{"formula": "CuAuSn(001) surface", "sg": "No. 139", "case": "19.2 Å thin film", "xc": "DFT-PBEsol", "work function [eV]": 4.62}